Simulation summary

r2SCAN+U+rVV10 run on Na2VBr4 (sodium vanadium bromide) (#65) finished: nearest neighbours (V–Br) = 2.67 Å, nearest neighbours (Na–Br) = 2.89 Å
r2SCAN+rVV10 run on Cs3CeEr2S6 (cesium cerium erbium sulfide) (#12) finished: nearest neighbours (Er–S) = 2.74 Å, nearest neighbours (Ce–S) = 2.86 Å, nearest neighbours (Cs–S) = 3.41 Å
DFT (r2SCAN) run on Dy4FeGa12 (Im-3m) finished: nearest neighbours (Fe–Ga) = 2.47 Å, nearest neighbours (Ga–Ga) = 2.79 Å, nearest neighbours (Dy–Ga) = 3.01 Å
r2SCAN+rVV10 run on Rb5TaS4F2 (#38) finished: nearest neighbours (Ta–S) = 2.27 Å, nearest neighbours (Rb–F) = 2.66 Å
DFT (r2SCAN) run on Rh-Ir compound Rh3Ir7 (#12) finished: nearest neighbours (Ir–Ir) = 2.69 Å, nearest neighbours (Rh–Ir) = 2.69 Å
DFT (r2SCAN) run on Ba-Pd-Ag-Ga compound Ba2Pd4AgGa3 (#115) finished: nearest neighbours (Pd–Ga) = 2.55 Å, nearest neighbours (Pd–Ag) = 2.71 Å, nearest neighbours (Ba–Pd) = 3.41 Å
r2SCAN+U run on La4Cu3MoO12 (lanthanum copper molybdenum oxide) (#11) finished: nearest neighbours (Mo–O) = 1.81 Å, nearest neighbours (Cu–O) = 1.83 Å, nearest neighbours (La–O) = 2.40 Å
r2SCAN+rVV10 run on PdVTe6 (palladium vanadium telluride) (#2) finished: nearest neighbours (V–Te) = 2.64 Å, nearest neighbours (Pd–Te) = 2.73 Å
r2SCAN+rVV10 run on C8H32N4O16P4 (#2) finished: nearest neighbours (H–O) = 0.98 Å, nearest neighbours (H–N) = 1.04 Å, nearest neighbours (C–H) = 1.09 Å, nearest neighbours (P–O) = 1.48 Å
DFT (r2SCAN) run on YRuP (yttrium ruthenium phosphide) (#62) finished: nearest neighbours (Ru–P) = 2.41 Å, nearest neighbours (Y–P) = 2.87 Å
DFT (r2SCAN) run on Ni-Ru-Rh compound Ni5RuRh6 (#65) finished: nearest neighbours (Ni–Rh) = 2.58 Å, nearest neighbours (Ru–Rh) = 2.61 Å
r2SCAN+rVV10 run on C12H14N4S2 (#2) finished: nearest neighbours (C–H) = 1.08 Å, nearest neighbours (C–N) = 1.33 Å, nearest neighbours (C–S) = 1.75 Å
DFT (r2SCAN) run on Sc-Pt-Cu-In compound Sc3PtCu2In3 (#189) finished: nearest neighbours (Cu–In) = 2.68 Å, nearest neighbours (Pt–In) = 2.74 Å, nearest neighbours (Sc–Pt) = 2.90 Å
DFT (r2SCAN) run on Fe-Pt-Al compound Fe4PtAl5 (#123) finished: nearest neighbours (Fe–Al) = 2.50 Å, nearest neighbours (Pt–Al) = 2.65 Å
DFT (r2SCAN) run on CaPd5Au6 (Cmmm) finished: nearest neighbours (Pd–Au) = 2.78 Å, nearest neighbours (Ca–Au) = 2.93 Å
r2SCAN+rVV10 run on ordered Fr2Te0.5Se0.5 (#123) finished: nearest neighbours (Fr–Se) = 3.72 Å, nearest neighbours (Fr–Te) = 3.86 Å
DFT (r2SCAN) run on La-Pd-Zn-Ga compound La2Pd4ZnGa3 (#115) finished: nearest neighbours (Pd–Ga) = 2.50 Å, nearest neighbours (Pd–Zn) = 2.55 Å, nearest neighbours (La–Pd) = 3.33 Å
r2SCAN+rVV10 run on NaCaAlCl6 (sodium calcium aluminum chloride) (#149) finished: nearest neighbours (Al–Cl) = 2.34 Å, nearest neighbours (Ca–Cl) = 2.70 Å, nearest neighbours (Na–Cl) = 2.83 Å
DFT (r2SCAN) run on SrScS2F (#123) finished: nearest neighbours (Sc–F) = 2.03 Å, nearest neighbours (Sc–S) = 2.52 Å, nearest neighbours (Sr–S) = 3.24 Å
DFT (r2SCAN) run on hexagonal LiZnSb (P63mc) finished: nearest neighbours (Zn–Sb) = 2.69 Å, nearest neighbours (Li–Zn) = 2.82 Å
DFT (r2SCAN) run on Sr2Ca2Ni3C5 (strontium calcium nickel carbide) (#12) finished: nearest neighbours (C–C) = 1.29 Å, nearest neighbours (Ni–C) = 1.81 Å, nearest neighbours (Ca–C) = 2.60 Å, nearest neighbours (Sr–C) = 2.70 Å
r2SCAN+rVV10 run on Fr-Ra-Bi compound FrRaBi (#62) finished: nearest neighbours (Ra–Bi) = 3.60 Å, nearest neighbours (Fr–Bi) = 4.02 Å
DFT (r2SCAN) run on Hf-Zr-Zn compound Hf5ZrZn6 (#71) finished: nearest neighbours (Hf–Zn) = 2.83 Å, nearest neighbours (Zr–Zn) = 2.87 Å
DFT (r2SCAN) run on Pt2As2O7 (Fd-3m) finished: nearest neighbours (Pt–O) = 1.99 Å, nearest neighbours (As–O) = 2.16 Å
r2SCAN+rVV10 run on K2VSe2S (#2) finished: nearest neighbours (V–S) = 2.22 Å, nearest neighbours (V–Se) = 2.27 Å, nearest neighbours (K–S) = 3.24 Å
DFT (r2SCAN) run on Hf2TiNbC4 (P2/m) finished: nearest neighbours (Ti–C) = 2.23 Å, nearest neighbours (Nb–C) = 2.24 Å, nearest neighbours (Hf–C) = 2.29 Å
DFT (r2SCAN) run on Ti3Si (titanium silicide) (#59) finished: nearest neighbours (Ti–Ti) = 2.67 Å, nearest neighbours (Ti–Si) = 2.69 Å
r2SCAN+U run on NaCrSnF6 (sodium chromium tin fluoride) (#163) finished: nearest neighbours (Cr–F) = 1.92 Å, nearest neighbours (Na–F) = 2.26 Å, nearest neighbours (Sn–F) = 2.41 Å
DFT (r2SCAN) run on CaCu2As2 (calcium copper arsenide) (#139) finished: nearest neighbours (Cu–As) = 2.45 Å, nearest neighbours (Ca–As) = 3.18 Å
DFT (r2SCAN) run on Pt-Ag-Sn compound Pt12AgSn3 (#123) finished: nearest neighbours (Pt–Sn) = 2.78 Å, nearest neighbours (Pt–Pt) = 2.82 Å, nearest neighbours (Pt–Ag) = 2.83 Å
r2SCAN+rVV10 run on Ba2ErCl7 (barium erbium chloride) (#14) finished: nearest neighbours (Er–Cl) = 2.64 Å, nearest neighbours (Ba–Cl) = 3.06 Å
r2SCAN+rVV10 run on RbCaBiBr6 (rubidium calcium bismuth bromide) (#149) finished: nearest neighbours (Bi–Br) = 2.87 Å, nearest neighbours (Ca–Br) = 2.89 Å, nearest neighbours (Rb–Br) = 3.37 Å